First-principles data

Compound	Symmetry	Case	Theory	Seebeck coefficient at 900 K and a carrier concentration of 1e+18 cm⁻³ [μV/K]	Seebeck coefficient at 900 K and a carrier concentration of 1e+19 cm⁻³ [μV/K]	Seebeck coefficient at 900 K and a carrier concentration of 1e+20 cm⁻³ [μV/K]	Seebeck coefficient at 900 K and a carrier concentration of 1e+21 cm⁻³ [μV/K]
LaPdSbO6	P-31c	electrons	HSE06 + spin-orbit coupling	-802	-604	-405	-205